Calculated properties

Within optPBE-vdW, Mg<sub>2</sub>KAlTe<sub>4</sub> (I-42m) is found to have an E<sub>form</sub> of -0.83 eV atom⁻¹.
Within BEEF-vdW, LaMg5 (F-43m) is found to have an E<sub>form</sub> of -0.03 eV atom⁻¹.